Computed values

crystal	symmetry	system	functional	remark	volume [Å³/atom]
Sn2CdZnP3As	P1	+1% biaxial strain in the (001) plane	DFT-HSE06	-	25.0
BiTaO5	C2/c	-	vdW-DF	-	18.1
AlYLi2SeS3	Pm	-	PET-OMat-S+D3(BJ) (machine-learned potential)	-	18.1
KLi2F3	Immm	+1.6% biaxial strain in the (010) plane	PET-MAD-S 1.6 (machine-learned potential)	-	11.6
IrPtGe	F-43m	-	DFT-r2SCAN	-	16.0
MgCaBa2C4O12	Pm	-	SevenNet-l3i5+D3(BJ) (machine-learned potential)	-	12.9
Cd3HgS3Te	Cm	-	DFT-PBEsol	-	27.0
Al2GaN3	P4/nmm	+1.2% biaxial strain in the (110) plane	DFT-PBEsol	-	8.8
ErFe2Si2	I4/mmm	-2% biaxial strain in the (001) plane	DFT-r2SCAN	doubtful: it relaxed to a cell whose proportions differ from the given one's by over 8%	15.1
Zn2HgCdTe4	Cm	+2% uniaxial strain along [100]	Stillinger-Weber (force field)	-	31.2
BaCaN12	Pm	-	SCAN+rVV10	-	14.2
Ni2TiZrGe4	P4mm	-	r²SCAN+rVV10	-	15.2
InAu	Pm-3m	-	DFT (LDA)	-	19.4
Zr2VFe3	R-3m	at 16 GPa	OFR2	-	13.1
CaLaIr2	Fm-3m	-	HSE12s+SOC	-	21.3
ZnCd3Ca2O6	C2	-	DFT-r2SCAN	-	19.4